First-principles data

[PBEsol+D3(BJ)] AlSnSe3 (P-31m) (remark: doubtful: the gap is so narrow that the bands may be inverted): directional harmonic mean hole mass ⟨1/mh*⟩⁻¹ = 0.485 m_e
[PBEsol] CdMg2S2Se (R3m): directional harmonic mean hole mass ⟨1/mh*⟩⁻¹ = 0.413 m_e, isotropic shear modulus μ (Hill approximation) = 16.45 GPa, isotropic Young's modulus in the Voigt–Reuss–Hill (VRH) scheme = 44.84 GPa, c11 = 78.97 GPa, c12 = 45.97 GPa